First-principles data

Crystal & Case & Theory & Remark & Result \\
\hline
N(CH3)2 adsorbed on the Si-terminated NbSi2(10-12) surface pre-covered by 5.9 N nm⁻² & surface cell area 1.53 nm² & rev-vdW-DF2 & the surface itself rearranges; the layer has a lower arrangement that the search missed & minimum adsorbate–surface N–Si distance 1.80 Å; minimum adsorbate–surface N–Nb distance 2.49 Å; maximum C–H bond distance in the adsorbate 1.10 Å; intra-adsorbate C–N bond length 1.48 Å \\
N adsorbed on Si(100)-(2×1):Br, one Br per dimer atom & coverage of 0.85 × 10¹⁴ cm⁻² & r2SCAN+rVV10 & distant slab atoms move, so it may depend on the cell's size; a bond of the surface opens & shortest N-Si bond length between adsorbate and surface 1.74 Å \\